AlP (F-43m), in tension along [111], other stresses relaxed
functional: r2SCAN meta-GGA
volume strain εV in tension at ε = 15%: 10.8 %
volume strain εV in tension at ε = 17.5%: 13.1 %
volume strain εV in tension at ε = 20%: 15.7 %

monoclinic HfO2, Nb dopant on a Hf site adjacent to an In dopant on a Hf site (Nb_Hf–In_Hf), charge -1, spin 1/2, about C1 symmetry, nucleus: O with 1 Nb at 1.94 Å, 1 Hf at 2.10 Å and 1 In at 2.13 Å, 1.94 Å from the atom with the most spin
functional: DD-PBE0 on HSE06 geometries
a_iso(¹⁷O): 4.43 MHz
¹⁷O anisotropic hfi parameter (A∥ − a)/2: -4.31 MHz
N↑ − N↓ in the atom's Voronoi cell: 0.026 electrons

the aqueous cleavage of the Si-O bond of SiF3-OSiH3 (a cluster model of SiO2) by HF, no further explicit waters, etchant at 1 mol/L, associative path
functional: LC-ωPBE-D3(BJ)/SMD//B3LYP-D4
remark: this method missed its lab check
ΔGRC relative to isolated reactants (T = 25 °C): 17.2 kJ mol⁻¹
G_rel of the Si–F bond-forming, H-transfer transition state TS1 (25 °C, zero at separated reactants): 102.2 kJ mol⁻¹
ΔG of the adduct intermediate with respect to the separate reactants at 25 °C: 20.0 kJ mol⁻¹
G(product complex) − G(separated reactants) at 25 °C: 22.6 kJ mol⁻¹

O vacancy near the interface of SiO2 on polar Al0.25Ga0.75N surfaces, 5.9 Å into the amorphous SiO2 from interface 1, the metal face, (0001), of Al0.25Ga0.75N against SiO2, total charge 0, reaction: among the atoms of Si-Si + a free H atom, a step that forms Si-H
functional: HSE06 hybrid DFT
remark: one path at one site in one model; a more direct path may be much lower; a doubtful saddle; no saddle lies above both ends; not checked against measurements
reverse reaction barrier: 3.23 eV

sapphire (Al2O3), Pt dopant on an Al site (Pt_Al), charge -1, spin 1, about C3 symmetry, nucleus: O with 3 Al at 1.81 to 1.95 Å and 1 Pt at 2.22 Å, 2.22 Å from the atom with the most spin, mean of 3 alike
functional: r2SCAN on HSE06 geometries
remark: in a test radical the isotropic part was over 25% off the all-electron value
a_iso(¹⁷O): -42.1 MHz
¹⁷O anisotropic hfi parameter (A∥ − a)/2: -9.47 MHz

step H2O* + Br* → HBr* + OH* on Mo5Si3(110) with Si termination
functional: optB88-vdW//rev-vdW-DF2
remark: the same calculation in rev-vdW-DF2 missed its lab check; the path's real top is probably higher; only an estimate, as no saddle converged
activation energy relative to the separately adsorbed reactants: 0.93 eV

NbI5* → NbI4* + I* elementary reaction on Si-terminated NbSi2 ((10-12) facet) with an I precoverage of 5.2 per nm², 1.53 nm² cell
functional: harmonic transition-state theory on rev-vdW-DF2
remark: this method missed its lab check on clean surfaces' barriers; any barrier to entering the layer is left out; only an estimate, as no saddle converged; may be too fast, as any rise to the separated fragments isn't counted
common logarithm of the reaction probability per surface collision from the gas phase at 300 °C, layer blocking not included: 0.0

V2N (vanadium nitride) (P-31m), interstitial Ir (Ir_i)
functional: RPBE on r2SCAN geometries
remark: not checked against measurements
heat of solution of Ir from bulk iridium: 4.36 eV

dissociation of adsorbed Co(CO)3(NO) into adsorbed Co(CO)2(NO) and CO on Si-terminated CoSi2(111) with 8.1 preadsorbed Cl atoms per nm², 1.12 nm² cell
functional: harmonic transition-state theory on rev-vdW-DF2
remark: this method missed its lab check on clean surfaces' barriers; the surface itself rearranges; may be too fast, as any rise to the separated fragments isn't counted
log10 k_fwd (s⁻¹) at 200 °C: -2.4
log10 k_fwd (s⁻¹) at 300 °C: 0.6
log10 k_fwd (s⁻¹) at 400 °C: 2.6
common logarithm of the reaction probability per surface collision from the gas phase at 300 °C, layer blocking not included: -14.0

bulk AlAs (F-43m) in which 3.12% of the aluminum sites are occupied by carbon (impurity density 6.8×10²⁰ cm⁻³), periodic array of neutral dopants, at the undoped r2SCAN lattice, no spin-orbit coupling
functional: r2SCAN meta-GGA
remark: not checked against measurements
calculated center of gravity of the majority-spin in-gap impurity band relative to the valence-band maximum: 1.15 eV
calculated onset of the in-gap majority-spin impurity band (VBM set to zero): 0.78 eV
calculated top of the spin-up (majority) in-gap impurity band, referenced to the valence band top: 1.24 eV
fractional occupation of the majority-spin impurity band in the band gap: 84 %
fraction of the majority-spin in-gap impurity band localized on C: 23 %
degree of localisation of the majority-spin in-gap impurity band on the atoms neighbouring C: 41 %

amorphous Ga-Zn oxide (Ga:Zn = 2:1), O atom (bonded to 3 Ga; 2.54 Å from the defect) at an O vacancy holding two H (charge 0; as two H on metals; the missing O was bonded to 2 Ga and 2 Zn; nearest metals Zn at 1.7 Å, Ga at 2.0 Å, Ga at 2.2 Å, Zn at 2.4 Å and Zn at 3.5 Å)
functional: LAK on r2SCAN geometries
remark: such values missed their lab check; a learned potential made the glass
¹⁷O C_Q: 5.38 MHz

Si dangling bond (backed by three O) with added SH near the interface of SiO2 on Si0.75Ge0.25(001) strained to Si, 3.6 Å into the amorphous SiO2 from interface 2
functional: HSE06 hybrid DFT
remark: one site in one model; its depth differs with its charge
integrated spin density in charge state 0: 0.00 Bohr magnetons